Q: What does DFT-HSE06 give for rubidium dititanate (C2/m)?
A: The calculated band gap is 5.1 eV.